Computed values

Sr2ZnAsBi in P21/m | r2SCAN | mean distance from the As site to its first shell of neighbours: 2.347 Å